Calculated properties

compound & symmetry & system & theory & remark & result \\
\hline
zircon (ZrSiO$_4$) & - & P on the Si site (PSi), charge -2, spin 1/2, about C1 symmetry, nucleus: O with 2 Zr at 1.92 to 2.02 Å, 2.67 Å from the atom with the most spin & HSE06 & this charge is never the stable one & p-orbital spin population in the atom's PAW sphere 0.009 electrons \\
ordered Hf$_{0.5}$Zr$_{0.5}$O$_2$ & Pc & Mn on the Hf site (MnHf), polar orthorhombic phase, Hf and Zr in alternate (001) planes, charge -2, spin 5/2, about C1 symmetry, nucleus: O with 2 Zr at 1.97 to 2.07 Å and 1 Mn at 2.21 Å, 2.21 Å from the atom with the most spin, mean of 2 alike & HSE06 & - & oxygen-17 hyperfine interaction tensor eigenvalue closest to zero -5.66 MHz; ¹⁷O A-tensor eigenvalue of intermediate magnitude -5.86 MHz; oxygen-17 hyperfine interaction tensor eigenvalue farthest from zero -9.03 MHz; core correction A$_{1c}$ to the ¹⁷O Fermi-contact hyperfine coupling 0.52 MHz \\
Si(110) surface with all other sites capped by H & - & band of the rock of BH2 bonded to two Ge (mixed with the twist of BH2 bonded to two Ge; one mode per cell) at the reacting site after the step B2H6(g) → BH3* + BH3(g) (at two bonded surface atoms (bare Ge and bare Ge)), 1.3 nm² cell & rev-vdW-DF2 & the product may have lower forms & harm. freq. 608 cm⁻¹ \\
bare (110)-oriented NiAl surface & - & ordered monolayer of the carboxylic acid C12H24O3 (R-COOH → RCOO* + ½ H2, R = 11-hydroxyundecyl), 4.33 molecules per nm², 1 per cell & rev-vdW-DF2 & this kind of calculation missed its lab check; such changes were mostly too negative & work function change upon coating -1.54 eV \\
InGaZnO$_4$ (amorphous, surface OH: 6.9 nm⁻²) & - & band of the O-H stretch of OH bonded to Ga (one mode per cell) at the reacting site after the step O-SiH2(NEt2)* + H2O → O-SiH2(OH)* + HNEt2 (earlier: SiH2(NEt2)2 binds at O-H and loses NEt2 as HNEt2), 1.2 nm² cell & PBEsol & one small patch, and a learned potential made the glass; the product may have lower forms & mean bond distance of the stretching bonds 0.972 Å \\
interstitial O near the interface of amorphous Al2O3 on amorphous InGaZnO4 & - & 4.1 Å into the amorphous InGaZnO4 from interface 2, bonded to 1 Ga + 1 O + 1 Zn at charge 0, bonded to 1 Al + 2 In + 1 Zn at charge -2 & TASK & one site in one model; a metastable level in HSE06; includes a wider rearrangement of the stack; not converged with the cell's size; its depth differs with its charge; the same calculation in HSE06 missed its lab check & E$_t$ − E$_v$ (-1/-2), a-InGaZnO$_4$ 0.38 eV \\
cubic scandium oxide & - & Zr-H pair ($\mathrm{Zr_{Sc}}$–$\mathrm{H_{i}}$), charge 0, on the Sc site with 6 O at 2.08 to 2.16 Å, atom: Sc with 6 O at 2.07 to 2.22 Å and 1 H at 2.11 Å, 2.1 Å from the defect & PBEsol ΔSCF on r2SCAN geometries & such values missed their lab check, which had only other elements & Sc 2p binding energy shift with respect to the corresponding site in the pristine bulk -0.08 eV; Sc 2p BE shift referenced to the mean over Sc sites in the pristine host -0.10 eV \\
Al(CH3)2 adsorbed on Al-terminated Al3Ti(110) precovered with 8.6 CH3 per nm² & - & 1.4 nm² cell & rev-vdW-DF2 & this method missed its lab check on clean surfaces; the layer rearranges into a lower form than its reference; an adsorbed state may be short-lived; the layer is metastable & formation energy (reference species: Al(s), CH$_4$(g), H$_2$(g)) 3.12 eV; change in E$_{ads}$ with respect to the pristine surface (positive = less strongly bound) 2.66 eV \\
ordered Mg$_{0.25}$Zn$_{0.75}$Se & P$\bar{4}$3m & Re on the Mg site (ReMg), an ordered alloy, with the pure elements as reservoirs & HSE06 & a hybrid suits this metal reservoir poorly; not checked against measurements & defect formation energy E^f for a mid-gap Fermi level 5.14 eV; ground-state defect charge for E$_F$ − E$_V$ = E$_g$/2 1 e; defect formation energy at the valence band maximum (q = +3) 2.98 eV; defect formation energy at the valence band maximum (q = +2) 3.12 eV; defect formation energy at the valence band maximum (q = +1) 3.82 eV; defect formation energy at the valence band maximum (q = 0) 5.47 eV \\
ordered Mg$_{0.75}$Cd$_{0.25}$Te & P$\bar{4}$3m & Au on the Cd site (AuCd), an ordered alloy, with the pure elements as reservoirs & r2SCAN+rVV10 with HSE06 band edges & not checked against measurements & defect formation energy E^f for a mid-gap Fermi level 1.75 eV; ground-state defect charge for E$_F$ − E$_V$ = E$_g$/2 -1 e \\
PtAl2 & Fm-3m & free-standing 2.29 nm thick (110) film, 11 atomic layers, 300 K, current along [1-10] & r2SCAN & not checked against measurements & ballistic Landauer conductance per width 20.8 G₀/nm; ballistic electrical conductance divided by cross-section area 0.701 ×10¹⁵ S/m²; area-normalized ballistic conductance relative to bulk 0.787; ratio of electrical conductivity to that of the bulk for a common constant relaxation time 0.611 \\
adsorbate-free Co(0001) & - & band of the C-C stretch of CH bonded to two C (mixed with the bend of CH bonded to two C and Co; the 4th highest in wavenumber of 4 such; one mode per cell) at the reacting site after the step aniline → NHPh* + H* (aniline dissociates at a bond to H), 0.8 nm² cell & rev-vdW-DF2 & the product may have lower forms & mean bond distance of the stretching bonds 1.437 Å \\
amorphous In-Zn oxide (In:Zn = 1:1) & - & In atom (bonded to 5 O; 3.32 Å from the defect) at an O vacancy holding one H (charge -1; as H on metal; the missing O was bonded to 1 In and 3 Zn; nearest metals Zn at 2.2 Å, Zn at 2.2 Å, Zn at 2.2 Å, In at 2.3 Å and Zn at 2.7 Å) & r2SCAN & not checked against measurements; a learned potential made the glass; it may ionize in a larger cell; metals trap two of the electrons, and in HSE06 such forms are almost never as stable as charge +1; without the cell's charged background, about 0.2 eV higher per unit of positive charge; with the core hole its sign may differ & initial-state ΔBE(In 1s) vs. the In mean in the defect-free film 0.23 eV; ΔE$_B$(In 1s, initial state) with respect to the same site in the defect-free cell 0.09 eV \\
Mg atom inserted into amorphous Si$_4$O$_5$N$_2$ & - & charge +2, Fermi level at mid-gap, mean over cells' lowest sites & r2SCAN & not checked against measurements; a learned potential made the glass & solution energy relative to bulk Mg 0.44 eV; solution energy relative to an isolated Mg atom -1.27 eV \\
the gas-phase ligand exchange WBr5 + Al(C2H5)3 → W(C2H5)Br4 + Al(C2H5)2Br & - & - & ωB97X-D3(BJ) & - & reacting W-Br bond length in reactant 1 2.39 Å; Mayer bond index for the W-Br bond that reacts in the first reactant 1.20; Hirshfeld stockholder charge of the first reactant's tungsten atom 0.39 e; internuclear distance of the reacting Al–C bond in the second reactant 1.96 Å; Mayer bond order in reactant 2 of the Al–C bond involved in the reaction 1.03; Al Hirshfeld charge (reactant 2) 0.57 e \\
gas-phase proton-transfer reaction MoOCl$_3$ + HCOOH → MoO(HCOO)Cl$_2$ + HCl & - & - & PW6B95-D3(BJ)//ωB97X-D3(BJ) & the same calculation in ωB97M-V missed its lab check on activation energies & enthalpy of the doublet transition state relative to the separated reactants at 298 K -5.0 kJ mol⁻¹ \\
a Si dangling bond (backed by three O) near the interface of SiO2 on Si(001) & - & 3.1 Å into the amorphous SiO2 from interface 1, total charge 0, reaction: Si• + HF → Si-F + H & r2SCAN + transition-state theory with a kT/h prefactor & one path at one site in one model; the products have a lower arrangement; not checked against measurements & log10 of the ZPE-corrected reverse rate constant in s⁻¹ at 125 °C -8.8; log10 of the ZPE-corrected reverse rate constant in s⁻¹ at 400 °C 0.3 \\
H abstraction from CH$_3$CH$_2$I* forming CH$_3$CHI* and H* on Ir(111) functionalized with 3.1 acac per nm² & - & 1.61 nm² cell, acac: acetylacetonate & harmonic transition-state theory on RPBE//rev-vdW-DF2 & the layer has a lower arrangement that the search missed; the layer rearranges into a higher form than its reference, and a lower one may exist; the search may have missed a lower arrangement of the layer; the reactant is unbound in this method, so this means little & log10 k$_{fwd}$ (s⁻¹) at 200 °C -23.1; log10 k$_{fwd}$ (s⁻¹) at 300 °C -17.0; log10 k$_{fwd}$ (s⁻¹) at 400 °C -12.8 \\
m-hafnium oxide & - & La-Sc pair (LaHf–ScHf), charge -1, spin 1/2, about C1 symmetry, nucleus: Hf with 7 O at 2.01 to 2.32 Å, 2.07 Å from the atom with the most spin & PBEsol on HSE06 geometries & this charge is never the stable one & local spin population from Voronoi analysis -0.010 electrons \\
Ge(001)-(2×1) with all other surface sites capped by H & - & reaction GeH2* → Ge* + H2(g) (elimination from an adsorbed fragment; the group's H leaves with one of its own H atoms) bridging neighbouring atoms of two dimers in one row (Ge and Ge), 2.56 nm² cell & RPBE//r2SCAN+rVV10 & not checked against measurements & forward reaction barrier, E$_a$,fwd 1.47 eV; backward barrier from the adsorbed products 1.19 eV \\
α-cristobalite SiO2(101) with 4.9 single silanols per nm² & - & loss peak (mostly the O-H stretch of weakly hydrogen-bonded OH bonded to Si; the lower in wavenumber of 2 such) in the infrared difference spectrum (after less before, reacting groups only, field normal to the surface, 20 cm-1 line width) of the step O-H* + Hf(OiPr)4 → O-Hf(OiPr)3* + iPrOH, 1.6 nm² cell & r2SCAN+rVV10 & not checked against measurements; the product may have lower forms & integrated IR intensity of a single line as high as the loss peak, per cell 47 km/mol \\
adsorbate-free W(110) & - & Si atom (in SiH2; bonded to 2 H, and to 3 W of the surface) of reacted SiH3Cl (split into SiH3 (on W) and Cl (on W)), coverage 0.88 per nm² & r2SCAN+rVV10 & other products may be lower & shortest Si-H bond distance 1.48 Å; largest bonded Si–H distance 1.68 Å; shortest Si–W bond length to the surface 2.49 Å; longest adsorbate–surface Si–W bond 2.56 Å; Δz above the uppermost heavy atom of the adsorbate-free surface 1.9 Å \\
rhombohedral bismuth selenide & - & Na on the Bi site (NaBi), in the growth that favours it most, with chemical potentials relative to the elements of -2.33 eV for Na and -1.09 eV for Bi & r2SCAN+rVV10 with HSE06 band edges & not checked against measurements & defect formation energy at the valence band maximum (q = +2) 1.85 eV; defect formation energy at the valence band maximum (q = -2) 1.37 eV; defect formation energy E^f for a mid-gap Fermi level 0.56 eV \\
the reaction SiCl4* → SiCl3* + Cl* on Ni-terminated δ-Ni2Si(100) (axes b < a < c) precovered with 5.7 Cl per nm² & - & 1.05 nm² cell & harmonic transition-state theory on r2SCAN+rVV10//rev-vdW-DF2 & the same calculation in rev-vdW-DF2 missed its lab check on clean surfaces' barriers; any barrier to entering the layer is left out; DFT didn't follow the whole path; may be too fast, as any rise to the separated fragments isn't counted & log10 of the reactive sticking probability at 300 °C, assuming no blocking by the layer -3.8 \\
rhombohedral LaAlO3 & R-3c & Mg on Al's site next to Si on Al's site, in its lowest form at each charge & DD-r2SCAN & rough, as the host's stress is far from linear; not checked against measurements & ΔV$_{rel}$ (q = +2, E$_F$ = E$_V$) 4.2 Å^3; defect relaxation volume in charge state +2 at E$_F$ = E$_{CBM}$ 1.6 Å^3 \\
anion-doped polar o-HfO$_2$ with 3.12% of the anion sites occupied by N and 1.56% of the O sites vacant as charge compensation & - & (001) film at -2% biaxial strain, Hf32O61N2 cell & PBEsol & not checked against measurements & unit-cell dimension a 5.120 Å; b-axis lattice constant 4.919 Å; lattice constant c 5.129 Å \\
a 4-atom Sn cluster on Ru(0001), with a full layer of H in fcc hollows & - & unreacted with the surface & RPBE & the same calculation in r2SCAN+rVV10 missed its lab check; the heaped form may be barely stable, or a saddle & energy of the heaped or upright form relative to the flat-lying form 1.45 eV \\
gas-phase reaction BF3(py) → BF3 + pyridine & - & py: pyridine & a collision-limit estimate on ωB97M(2)//PBE0-D3(BJ) & not checked against measurements & log10 of an upper bound on the high-pressure rate constant in s⁻¹ at 200 °C 7.2; log10 of an upper bound on the high-pressure rate constant in s⁻¹ at 300 °C 9.1; log10 of an upper bound on the high-pressure rate constant in s⁻¹ at 400 °C 10.4 \\
W_Ru substitutional defect at the Σ7 (321)[$\bar{1}$11] symmetric tilt GB in RuAl (CsCl type) & - & substituting on the most open Ru site, one solute atom per 1.00 nm² & r2SCAN & not checked against measurements & segregation energy from substitutional solution in the RuAl bulk (negative when the solute is bound) 0.00 eV \\
dissociation of adsorbed cyclo[CH$_2$CH$_2$CH$_2$CH$_2$CH] into cyclo[CH$_2$CH$_2$CH$_2$CHCH]* and H* on Cu(111) & - & - & r2SCAN+rVV10//rev-vdW-DF2 & not checked against measurements & ΔE$_{rxn}$ (species adsorbed separately) -0.26 eV \\
rock-salt tantalum carbide & Fm$\bar{3}$m & N interstitial ($\mathrm{N_{i}}$), in the lowest form on its migration path & PBEsol & not checked against measurements & lowest principal elastic dipole moment (positive sign: defect expands the lattice) 20.4 eV; intermediate principal elastic dipole component (sign convention: positive = expansive) 20.4 eV; highest principal component of the elastic dipole tensor, P$_{max}$ (positive for expansion of the host) 24.9 eV \\
Si$_2$Cl$_6$* → SiCl$_2$SiCl$_3$* + Cl* on CoSi$_2$(111), Si-terminated, 1.8 PF$_3$ nm⁻² precoverage & - & 1.12 nm² cell & RPBE//rev-vdW-DF2 & the reactant is unbound in this method, so this means little & forward activation barrier from the adsorbed reactant 1.45 eV \\